formula & space group & method & remark & formation energy [eV/atom] & measured \\
\hline
Al$_{2}$Pt$_{2}$LuMg & #164 & PBEsol & - & -0.94 & - \\
Ba$_{9}$TeSe$_{2}$ & #12 & PET-OMAD-S (machine-learned potential) & - & -0.87 & - \\
GaIrCu$_{2}$ & #123 & PBEsol & - & -0.20 & - \\
Ru$_{5}$CoTa$_{2}$ & #139 & LDA & - & -0.17 & - \\
Al$_{7}$Cu & #69 & HSE06 & doubtful: it includes the strain energy of another functional's geometry & -0.01 & - \\
Ce$_{2}$O$_{2}$S & #164 & SOGGA & - & -3.02 & formation enthalpy = -430 kcal/mol (298 K) \\
TlAuYLi & #216 & LDA & - & -0.65 & - \\
As$_{3}$Se$_{2}$ & #166 & PET-OMat-S (machine-learned potential) & - & -0.03 & - \\